Simulation summary

At the r²SCAN level, the ScRh$_{6}$Ga$_{5}$ (010) surface [No. 65] (19.2 Å thin film) shows a DOS within ~0.2 eV of E$_{F}$ of 0.322 states/eV per atom.
At the HISS level, PtAgCu2 [P4/mmm] shows a DOS within ~0.2 eV of E$_{F}$ of 0.231 states/eV per atom and an average Fermi velocity of 12.11 10⁵ m/s.
According to vdW-DF2, the Ta$_{4}$FeCo (100) surface [No. 97] (12.1 Å thin film) has a DOS within ~0.2 eV of E$_{F}$ of 1.107 states/eV per atom.
According to r²SCAN, a (110) thin film of Ti$_{5}$In$_{4}$ (thickness of about 7 Å, with substitution of the outermost In by Pb) has a DOS within ~0.2 eV of E$_{F}$ of 0.922 states/eV per atom.
According to HSE, a (110) film of HfAuCuIn (about 9 Å thick, with Ni for the outermost Cu) has a DOS within ~0.2 eV of E$_{F}$ of 0.489 states/eV per atom.
According to GGA-PBEsol, PdGeBi [No. 12] has a DOS within ~0.2 eV of E$_{F}$ of 0.347 states/eV per atom, a Hill shear modulus of 23.58 GPa, an E$_{Hill}$ of 64.91 GPa, a Poisson's ratio (Voigt–Reuss–Hill average) of 0.376, a polycrystalline longitudinal sound velocity of 3.478 km s⁻¹ and a polycrystalline transverse sound velocity of 1.548 km s⁻¹.
According to WC, the La$_{2}$Mn$_{2}$O$_{3}$Se$_{2}$ (100) surface [No. 139] (6.0 Å thin film) (remark: not the ground state) has a DOS within ~0.2 eV of E$_{F}$ of 0.253 states/eV per atom, a spin polarization near the Fermi level of -34.14 % and a largest on-site spin moment of 4.297 μ_B.
At the GGA-PBEsol level, the (001) surface of Nb4CrN5 [I4/m] (6.5 Å film) shows a DOS within ~0.2 eV of E$_{F}$ of 0.417 states/eV per atom, a spin polarization near the Fermi level of -9.07 % and a largest on-site spin moment of 2.494 μ_B.
According to GGA-PBEsol, Ti5Pt4Pd [P4/mmm] has a DOS within ~0.2 eV of E$_{F}$ of 1.036 states/eV per atom, a Hill shear modulus of 87.50 GPa, an E$_{Hill}$ of 230.4 GPa, an elastic stiffness constant C$_{11}$ of 338.5 GPa, an elastic stiffness constant C$_{12}$ of 118.5 GPa and an elastic stiffness constant C$_{13}$ of 157.0 GPa.
According to rev-vdW-DF2, the IrRh$_{3}$ (100) surface [No. 139] (5.7 Å thin film) has a DOS within ~0.2 eV of E$_{F}$ of 1.418 states/eV per atom.
According to HSE, a (101) film of Au2SiTe4 (about 10 Å thick (on the ordered crystal's own axes), with S for the outermost Te) has a DOS within ~0.2 eV of E$_{F}$ of 0.395 states/eV per atom.
At the GGA-PBEsol level, the CoNiZnGe (110) surface [No. 216] (8.1 Å thin film) shows a DOS within ~0.2 eV of E$_{F}$ of 0.546 states/eV per atom and a largest on-site spin moment of 0.000 μ_B.
According to r²SCAN+D4, La2AlSi [P21/m] has a DOS within ~0.2 eV of E$_{F}$ of 0.834 states/eV per atom.
According to vdW-DF3-opt1, the (101) surface of Rh4Pt [I4/m] (9.7 Å film) has a DOS within ~0.2 eV of E$_{F}$ of 1.610 states/eV per atom.
At the vdW-DF-cx level, the Hf$_{2}$ZrN$_{2}$ (11$\bar{2}$0) surface [No. 160] (11.2 Å thin film) shows a DOS within ~0.2 eV of E$_{F}$ of 0.615 states/eV per atom.
At the GGA-PBEsol level, the (100) surface of HfZr2Ga2 [P4/mbm] (3.6 Å film) shows a DOS within ~0.2 eV of E$_{F}$ of 1.700 states/eV per atom.